Calculated properties

When AcSi₃ (P6₃/mmc, no. 194) is calculated with linear response in r²SCAN, the λ is 0.62.